Computed values

AlSiP₃ (space group #62); HSE06; theoretical VBM–CBM gap: 0.87 eV
Ag₆HgIn(001) surface (space group #38); r2SCAN; surface energy σ: 0.72 J/m2
Mg₂SeS (space group #166); HSE06; theoretical smallest direct gap: 3.74 eV
Zn₂CoTeO₆ (space group #146); r²SCAN+U; modulus of rigidity (G): 46 GPa; Young's modulus (Y): 127 GPa